Computed values

Formula  Symmetry  Case  Method  Remark  Result
PdPt3GeSi3  Pm, No. 6  -  DFT-PBEsol  -  electronic density of states near the Fermi level (within about 0.4 eV) 0.267 states/eV per atom
MoW2Ge2Si4  Imm2, No. 44  -  DFT (LDA)  -  electronic density of states near the Fermi level (within about 0.4 eV) 0.170 states/eV per atom
yttrium indium nitride YIn2N3  Immm, No. 71  (0 1 0) face, 7.2 Å slab  PBE+rVV10L  doubtful: it includes the strain energy of another functional's geometry  surface energy σ 0.99 J m-2
SnHfS2Se2  -  neutral Hf-site vacancy in a sheet, periodic cell with 36 atoms  DFT-PBEsol  doubtful  electronic density of states near the Fermi level (within about 0.4 eV) 0.166 states/eV per atom